Simulation summary

compound, system, theory, remark, result
wurtzite Al0.67Sc0.33N with Si on 2.08% of the cation sites and C on 2.08% of the anion sites, "stress-free, one quasi-random Al31Sc16SiCN47 cell, single domain", DFT-r2SCAN, not checked against measurements, "piezoelectric constant e33 2.45 C/m²; piezoelectric constant e31 -0.74 C/m²; piezoelectric constant e15 -0.23 C/m²; piezoelectric constant e31,f of a clamped film -2.23 C/m²"
wurtzite Ga0.75Sc0.25N containing 16.7 at.% yttrium relative to total cations, "unstressed single-domain crystal, disorder represented by a single Ga28Sc12Y8N48 quasirandom cell", DFT-r2SCAN, not checked against measurements, "piezoelectric constant e33 2.19 C/m²; piezoelectric constant e31 -0.58 C/m²; piezoelectric constant e15 -0.26 C/m²; piezoelectric constant e31,f of a clamped film -1.96 C/m²"
polar orthorhombic (Pca21) ZrO2 with La on 6.25% of the cation sites and compensating vacancies on 1.56% of the O sites, "(111) film at -3% biaxial strain, one quasi-random Zr30La2O63 cell, single domain, axis 1 the long one and 3 along the polarization as counted from fluorite", r²SCAN+rVV10, not checked against measurements, piezoelectric constant e33 -2.80 C/m²; piezoelectric constant e31 -0.55 C/m²; piezoelectric constant e32 -2.82 C/m²; piezoelectric constant e15 0.10 C/m²; piezoelectric constant e24 0.94 C/m²
wurtzite Ga0.75Sc0.25N with Y on 2.08% of the cation sites, "stress-free, one quasi-random Ga35Sc12YN48 cell, single domain", r²SCAN+rVV10, not checked against measurements, "piezoelectric constant e33 1.60 C/m²; piezoelectric constant e31 -0.53 C/m²; piezoelectric constant e15 -0.29 C/m²; piezoelectric constant e31,f of a clamped film -1.28 C/m²"
wurtzite ZnO with 25% Li and 25% Sc on the cation sublattice, "unstressed single-domain crystal, disorder represented by a single Zn24Li12Sc12O48 quasirandom cell", r²SCAN+rVV10, not checked against measurements, "piezoelectric constant e33 3.37 C/m²; piezoelectric constant e31 -0.63 C/m²; piezoelectric constant e15 -0.22 C/m²; piezoelectric constant e31,f of a clamped film -4.65 C/m²"
wurtzite ZnO containing 50 at.% magnesium relative to total cations, "(0001)-oriented film at +1% biaxial strain, single Zn24Mg24O48 special quasirandom structure, monodomain", DFT-r2SCAN, not checked against measurements, "piezoelectric constant e33 1.69 C/m²; piezoelectric constant e31 -0.60 C/m²; piezoelectric constant e15 -0.40 C/m²; piezoelectric constant e31,f of a clamped film -1.69 C/m²"
wurtzite AlN with Sr on 12.5% of the cation sites and Ge on 12.5% of the cation sites, "stress-free, one quasi-random Al36Sr6Ge6N48 cell, single domain", DFT (LDA), not checked against measurements, "piezoelectric constant e33 1.29 C/m²; piezoelectric constant e31 -0.48 C/m²; piezoelectric constant e15 -0.42 C/m²; piezoelectric constant e31,f of a clamped film -0.91 C/m²"
wurtzite AlN containing 16.7 at.% gadolinium relative to total cations, "(0001)-oriented film at -1% biaxial strain, single Al40Gd8N48 special quasirandom structure, monodomain", r²SCAN+rVV10, not checked against measurements, "piezoelectric constant e33 1.39 C/m²; piezoelectric constant e31 -0.72 C/m²; piezoelectric constant e15 -0.49 C/m²; piezoelectric constant e31,f of a clamped film -1.24 C/m²"
"polar orthorhombic (Pca21) HfO2 with Al on 6.25% of the cation sites, Sc on 6.25% of the cation sites and compensating vacancies on 3.12% of the O sites", "stress-free, one quasi-random Hf28Al2Sc2O62 cell, single domain, axis 1 the long one and 3 along the polarization as counted from fluorite", DFT-PBEsol, not checked against measurements; functionals disagree widely, piezoelectric constant e33 0.59 C/m²
polar orthorhombic (Pca21) ZrO2 with uncompensated vacancies on 1.56% of the O sites, "(001) film at -2% biaxial strain, Zr32O63 cell, single domain, axis 1 the long one and 3 along the polarization as counted from fluorite", DFT-PBEsol, not checked against measurements, piezoelectric constant e33 -1.12 C/m²; piezoelectric constant e31 -0.78 C/m²; piezoelectric constant e32 -1.85 C/m²; piezoelectric constant e15 -0.05 C/m²; piezoelectric constant e24 0.90 C/m²
"Pca2_1 ZrO2:(La,Gd) with 6.25% La and 6.25% Gd on the cation sublattice and 3.12% charge-compensating V_O on the O sublattice", "0 GPa, Zr28La2Gd2O62 quasirandom supercell, single configuration, single domain, 1-axis on the long axis, 3-axis on the polarization vector as defined from cubic fluorite", DFT-r2SCAN, not checked against measurements; the polar phase is strongly distorted; functionals disagree widely, piezoelectric constant e33 -0.19 C/m²
polar Pca2₁ HfO2 containing La on 6.25% of cation sites together with compensating O-site vacancies on 1.56% of O sites, "Hf30La2O63 SQS (one configuration), (111) film, in-plane strain +2% biaxial, single domain, long axis labelled 1, polarization axis labelled 3 with its sense taken from the fluorite parent", DFT (LDA), not checked against measurements, piezoelectric constant e33 -1.45 C/m²; piezoelectric constant e31 -2.06 C/m²; piezoelectric constant e32 -1.70 C/m²; piezoelectric constant e15 -0.31 C/m²; piezoelectric constant e24 0.70 C/m²
wurtzite GaN containing 25 at.% yttrium relative to total cations, "unstressed single-domain crystal, disorder represented by a single Ga36Y12N48 quasirandom cell", DFT-HSE06, not checked against measurements, "piezoelectric constant e33 1.63 C/m²; piezoelectric constant e31 -0.62 C/m²; piezoelectric constant e15 -0.33 C/m²; piezoelectric constant e31,f of a clamped film -1.37 C/m²"
polar orthorhombic (Pca21) Hf0.5Zr0.5O2 with Er on 6.25% of the cation sites and compensating vacancies on 1.56% of the O sites, "stress-free, one quasi-random Hf15Zr15Er2O63 cell, single domain, axis 1 the long one and 3 along the polarization as counted from fluorite", DFT-HSE06, not checked against measurements, piezoelectric constant e33 -1.19 C/m²; piezoelectric constant e31 -1.58 C/m²; piezoelectric constant e32 -1.47 C/m²; piezoelectric constant e15 -0.25 C/m²; piezoelectric constant e24 0.57 C/m²
wurtzite Al0.67Sc0.33N containing 12.5 at.% yttrium relative to total cations, "unstressed single-domain crystal, disorder represented by a single Al26Sc16Y6N48 quasirandom cell", DFT-HSE06, not checked against measurements, "piezoelectric constant e33 2.83 C/m²; piezoelectric constant e31 -0.78 C/m²; piezoelectric constant e15 -0.23 C/m²; piezoelectric constant e31,f of a clamped film -2.84 C/m²"
wurtzite AlN with 8.33% Ca and 8.33% Hf on the cation sublattice, "unstressed single-domain crystal, disorder represented by a single Al40Ca4Hf4N48 quasirandom cell", DFT-PBEsol, not checked against measurements, "piezoelectric constant e33 1.83 C/m²; piezoelectric constant e31 -0.68 C/m²; piezoelectric constant e15 -0.36 C/m²; piezoelectric constant e31,f of a clamped film -1.48 C/m²"
wurtzite GaN with B on 4.17% of the cation sites, "(0001) film at 0% biaxial strain, one quasi-random Ga46B2N48 cell, single domain", DFT-PBEsol, not checked against measurements, "piezoelectric constant e33 0.71 C/m²; piezoelectric constant e31 -0.41 C/m²; piezoelectric constant e15 -0.27 C/m²; piezoelectric constant e31,f of a clamped film -0.59 C/m²"
wurtzite Al0.67Sc0.33N with Si on 4.17% of the cation sites and C on 4.17% of the anion sites, "stress-free, one quasi-random Al30Sc16Si2C2N46 cell, single domain", r²SCAN+rVV10, not checked against measurements, "piezoelectric constant e33 2.49 C/m²; piezoelectric constant e31 -0.75 C/m²; piezoelectric constant e15 -0.24 C/m²; piezoelectric constant e31,f of a clamped film -2.24 C/m²"
wurtzite GaN containing 16.7 at.% indium relative to total cations, "(0001)-oriented film at -1% biaxial strain, single Ga40In8N48 special quasirandom structure, monodomain", r²SCAN+rVV10, not checked against measurements, "piezoelectric constant e33 0.78 C/m²; piezoelectric constant e31 -0.58 C/m²; piezoelectric constant e15 -0.39 C/m²; piezoelectric constant e31,f of a clamped film -0.79 C/m²"
"Ce-substituted Pca2₁ ZrO2, 6.25% of cation sites", "Zr30Ce2O64 SQS (one configuration), (111) film, in-plane strain +1% biaxial, single domain, long axis labelled 1, polarization axis labelled 3 with its sense taken from the fluorite parent", DFT-PBEsol, not checked against measurements, piezoelectric constant e33 -1.51 C/m²; piezoelectric constant e31 -1.80 C/m²; piezoelectric constant e32 -1.82 C/m²; piezoelectric constant e15 -0.27 C/m²; piezoelectric constant e24 0.79 C/m²
wurtzite GaN with 4.17% Mg and 2.08% Nb on the cation sublattice, "unstressed single-domain crystal, disorder represented by a single Ga45Mg2NbN48 quasirandom cell", DFT-HSE06, not checked against measurements, "piezoelectric constant e33 0.83 C/m²; piezoelectric constant e31 -0.41 C/m²; piezoelectric constant e15 -0.28 C/m²; piezoelectric constant e31,f of a clamped film -0.63 C/m²"
polar Pca2₁ Hf0.5Zr0.5O2 containing Gd on 6.25% of cation sites together with compensating O-site vacancies on 1.56% of O sites, "Hf15Zr15Gd2O63 SQS (one configuration), (001) film, in-plane strain 0% biaxial, single domain, long axis labelled 1, polarization axis labelled 3 with its sense taken from the fluorite parent", r²SCAN+rVV10, not checked against measurements, piezoelectric constant e33 -1.51 C/m²; piezoelectric constant e31 -1.37 C/m²; piezoelectric constant e32 -1.63 C/m²; piezoelectric constant e15 -0.20 C/m²; piezoelectric constant e24 0.65 C/m²
wurtzite GaN containing 50 at.% scandium relative to total cations, "(0001)-oriented film at +1% biaxial strain, single Ga24Sc24N48 special quasirandom structure, monodomain", DFT-PBEsol, not checked against measurements, "piezoelectric constant e33 3.30 C/m²; piezoelectric constant e31 -0.62 C/m²; piezoelectric constant e15 -0.15 C/m²; piezoelectric constant e31,f of a clamped film -3.99 C/m²"
"orthorhombic Pca2_1 HfO2 doped with Sn on 6.25% of the cation sites, with uncompensated vacancies on 1.56% of the O sites", "0 GPa, Hf30Sn2O63 quasirandom supercell, single configuration, single domain, 1-axis on the long axis, 3-axis on the polarization vector as defined from cubic fluorite", r²SCAN+rVV10, not checked against measurements, piezoelectric constant e33 -1.38 C/m²; piezoelectric constant e31 -1.87 C/m²; piezoelectric constant e32 -1.61 C/m²; piezoelectric constant e15 -0.30 C/m²; piezoelectric constant e24 0.59 C/m²